amorphous Hf2Si2O5N2, reaction Si-N + NH3 → Si-NH2 + H-N of one molecule with one Si-N bond, at one 1.78 Å bond picked for a low transition state and for a low product, with the attacked Si bonded to 3 O and 1 N, and the leaving N to 3 Si at angles of 116° and 120° to the bond
functional: r²SCAN on r²SCAN+rVV10 geometries
remark: the same calculation in r2SCAN+rVV10 missed its lab check on reaction energies; a learned potential made the glass; other bonds change too; the search is unsure in glasses with a metal
reaction energy relative to the gas-phase molecule and the pristine glass (negative = exothermic): -1.17 eV

SiOH(ads) → OH(ads) + Si(ads) on the W(110) surface
functional: r²SCAN+rVV10//rev-vdW-DF2
remark: not checked against measurements
reaction energy relative to isolated adsorbed species, without coadsorbate interactions: -0.21 eV

CH2CHCH2(ads) → CH2CHCH(ads) + H(ads) on the Rh(111) surface
functional: rev-vdW-DF2
remark: not checked against measurements
reaction energy relative to isolated adsorbed species, without coadsorbate interactions: 0.06 eV

clean Mo(110), reaction Mo(CO)6 → Mo(CO)5* + CO* at a full inhibitor layer of butanethiol (bound by BuSH → C4H9S* + ½ H2; 5.9 per nm²), less one molecule per cell,, 1.54 nm² cell
functional: r²SCAN+rVV10
remark: not checked against measurements; the inhibitors move aside, over an unknown barrier
energy of the adsorbed products relative to the separated reactants: -1.66 eV

loss of one Cl atom from adsorbed SiCl3N(CH3)2 to the surface, forming SiCl2N(CH3)2* and Cl*, on Si-terminated TiSi2 (C54) (111)
functional: RPBE//rev-vdW-DF2
remark: not checked against measurements
reaction energy relative to isolated adsorbed species, without coadsorbate interactions: -0.46 eV

Cl atom transfer from adsorbed Al(CH3)2ClF to the Al-terminated Al3Ti(110) surface, leaving Al(CH3)2F*
functional: optB88-vdW//rev-vdW-DF2
remark: this method puts whole depositions too far uphill
reaction energy relative to isolated adsorbed species, without coadsorbate interactions: 0.26 eV

SiCl2N(CH3)2* → N(CH3)2* + SiCl2* on the Si-terminated TiSi(210) surface (b < c < a)
functional: optB88-vdW//rev-vdW-DF2
remark: not checked against measurements
reaction energy relative to isolated adsorbed species, without coadsorbate interactions: 0.44 eV

clean Cu(111), reaction [C6H6N]* + RuCp2 → C5H5* + [C6H6N]Ru(C5H5) (RuCp2 = bis(cyclopentadienyl)ruthenium) at a full inhibitor layer of aniline (bound by aniline → C6H6N* + ½ H2; 5.4 per nm²), 1.48 nm² cell
functional: optB88-vdW//r²SCAN+rVV10
remark: not checked against measurements; a surface atom is drawn up, over an unknown barrier
reaction energy from the separated reactants to the separated products: 3.30 eV